Simulation summary

At the PBE level, a neutral N vacancy (site 1 of 4) in Sc4In3N7 (C2/m) (42-atom cell) shows a mean outward NN displacement Δr around the defect of 0.109 angstrom and a largest displacement of a host atom of 0.112 angstrom.

At the PBE level, a neutral As-on-Ga antisite defect (As_Ga) (site 1 of 3) in Ga3AlAs4 (P1) (32-atom cell) shows a mean outward NN displacement Δr around the defect of 0.118 angstrom and a largest displacement of a host atom of 0.149 angstrom.

According to PBE+D3(BJ), a neutral Se-on-S antisite defect (Se_S) (site 1 of 4) in W2MoS4Se2 (Cm) (27-atom cell) has a mean outward NN displacement Δr around the defect of 0.011 angstrom and a largest displacement of a host atom of 0.034 angstrom.

According to PBE+D3(BJ), a neutral Se vacancy (site 4 of 4) in WMo2TiSe8 (P-6m2) (36-atom cell) has a mean outward NN displacement Δr around the defect of -0.072 angstrom and a largest displacement of a host atom of 0.081 angstrom.

According to PBE, a neutral Sb vacancy (site 2 of 5) in InGa4Sb5 (Cm) (30-atom cell) has a mean outward NN displacement Δr around the defect of -0.157 angstrom and a largest displacement of a host atom of 0.625 angstrom.

According to r2SCAN, a neutral As vacancy (8-fold site) in ZrAs2 (Pnma) (24-atom cell) has a mean outward NN displacement Δr around the defect of -0.062 angstrom and a largest displacement of a host atom of 0.192 angstrom.

At the PBEsol level, a neutral Zr-on-Al antisite defect (Zr_Al) (site 2 of 3) in D023 ZrAl3 (32-atom cell) shows a mean outward NN displacement Δr around the defect of 0.029 angstrom and a largest displacement of a host atom of 0.055 angstrom.

At the PBEsol level, a neutral vanadium-on-Zn antisite defect in ZnV2O6 (C2) (36-atom cell) shows a mean outward NN displacement Δr around the defect of -0.164 angstrom and a largest displacement of a host atom of 0.436 angstrom.

According to PBE+D3(BJ), a neutral missing S atom (v_S) (next to 3 Mo) in MoWS4 (P-6m2) (24-atom cell) has a mean outward NN displacement Δr around the defect of -0.026 angstrom and a largest displacement of a host atom of 0.038 angstrom.

At the PBEsol level, a neutral Sn-on-Se antisite defect (Sn_Se) (site 1 of 2) in Pb3Sn2S3Se2 (Cm) (30-atom cell) shows a mean outward NN displacement Δr around the defect of 0.005 angstrom and a largest displacement of a host atom of 0.095 angstrom.

At the rVV10 level, a neutral missing Ge atom (v_Ge) (site 2 of 2) in GeBiSbTe4 (C2/m) (42-atom cell) shows a mean outward NN displacement Δr around the defect of -0.012 angstrom and a largest displacement of a host atom of 0.112 angstrom.

At the r2SCAN level, a neutral missing Sb atom (v_Sb) (next to 3 B and 1 Ga) in GaBSb2 (R3m) (28-atom cell) shows a mean outward NN displacement Δr around the defect of -0.826 angstrom and a largest displacement of a host atom of 2.909 angstrom.

At the r2SCAN level, a neutral missing Si atom (v_Si) in zinc-blende SiGe (F-43m) (32-atom cell) shows a mean outward NN displacement Δr around the defect of -0.093 angstrom and a largest displacement of a host atom of 0.093 angstrom.

According to PBEsol, a neutral Mg-on-Zn antisite defect (Mg_Zn) (site 1 of 2) in MgZnO2 (P3m1) (32-atom cell) has a mean outward NN displacement Δr around the defect of -0.011 angstrom and a largest displacement of a host atom of 0.040 angstrom.

At the r2SCAN level, a neutral Ca vacancy in CaCuP (P63/mmc) (24-atom cell) shows a mean outward NN displacement Δr around the defect of -0.019 angstrom and a largest displacement of a host atom of 0.076 angstrom.

According to LDA, a neutral P vacancy in zinc-blende GaP (F-43m) (32-atom cell) has a mean outward NN displacement Δr around the defect of -0.203 angstrom and a largest displacement of a host atom of 0.203 angstrom.

According to PBE, a neutral Ge-on-Zr antisite defect (Ge_Zr) (8-fold site) in Zr3GeO8 (I-42m) (24-atom cell) has a mean outward NN displacement Δr around the defect of -0.045 angstrom and a largest displacement of a host atom of 0.091 angstrom.

At the PBEsol level, a neutral missing Si atom (v_Si) (site 2 of 2) in GeSi5N8 (I-4) (28-atom cell) shows a mean outward NN displacement Δr around the defect of 0.182 angstrom and a largest displacement of a host atom of 0.227 angstrom.

According to PBEsol, a neutral Se-on-Ge antisite defect (Se_Ge) in rhombohedral GeSe (32-atom cell) has a mean outward NN displacement Δr around the defect of 0.093 angstrom and a largest displacement of a host atom of 0.181 angstrom.

At the PBEsol level, a neutral missing Al atom (v_Al) (site 1 of 5) in GaAl5N6 (P3m1) (48-atom cell) shows a mean outward NN displacement Δr around the defect of 0.209 angstrom and a largest displacement of a host atom of 0.209 angstrom.

According to PBE, a neutral missing Mo atom (v_Mo) in TaW2Mo2N5 (P-6m2) (40-atom cell) has a mean outward NN displacement Δr around the defect of 0.029 angstrom and a largest displacement of a host atom of 0.132 angstrom.

According to PBEsol, a neutral Ir vacancy in IrPtSi2 (P21/m) (32-atom cell) has a mean outward NN displacement Δr around the defect of -0.054 angstrom and a largest displacement of a host atom of 0.151 angstrom.

According to PBEsol, a neutral As vacancy (site 3 of 3) in In2PAs (Pm) (24-atom cell) has a mean outward NN displacement Δr around the defect of -0.198 angstrom and a largest displacement of a host atom of 0.261 angstrom.

At the LDA level, a neutral missing S atom (v_S) (next to 2 Cd and 2 Zn) in Cd2Zn2S3Se (Pmm2) (32-atom cell) shows a mean outward NN displacement Δr around the defect of -0.220 angstrom and a largest displacement of a host atom of 0.636 angstrom.